{"formula": "near-interface carbon interstitial in SiO2/4H-SiC(1-100)", "case": "d = 2.4 Å into 4H-SiC (interface 1), q = +2: 1 C + 2 Si bonded, q = -2: 1 C + 3 Si bonded", "xc": "r2SCAN meta-GGA", "remark": "one site in one model; the defect moves or rebonds away from this site; its depth differs with its charge; the same calculation in HSE06 missed its lab check", "transition level above valence band of 4H-SiC (+1/0) [eV]": 1.15, "transition level above valence band of 4H-SiC (0/-1) [eV]": 2.00}